Calculated properties

LDA run on BaTiO3 perovskite (1 Ba_Ti + 1 O vacancy per 8 f.u.), lowest-energy config. found, stress = 0, SG Cm, pseudocubic a ≤ b ≤ c (remark: not checked against measurements; an anion lies between two sites, so this means little; its symmetry isn't settled; includes local shifts around the defects) finished: mean polar displacement of Ti along a = 0.025 Å, mean polar displacement of Ti along b = 0.062 Å, mean polar displacement of Ti along c = 0.288 Å